Calculated properties

Al on Ga's site near the interface of amorphous Al2O3 on β-Ga2O3(-201), 7.0 Å deep, β-Ga2O3 side of interface 1 by TASK (remark: one site in one model; shallow levels aren't counted) → stable charge across the gap of β-Ga2O3 0.00 e